Simulation summary

crystal & case & method & remark & zero-point correction to the adsorption energy before reaction [eV] & zero-point correction to the reaction energy (from the separated reactants to the separated products) [eV] \\
\hline
aminated monoclinic HfO$_{2}$(001) with bridging NH$_{2}$ at 3.8 per nm² and bridging OH at 3.8 per nm² & etch step *Hf + *NH2 + HF(g) → *Hf-F + NH3(g) (HF turning NH2 into NH3), 1.06 nm² supercell & r²SCAN+rVV10 & the surface is metastable, as it has a lower form & 0.07 & 0.00 \\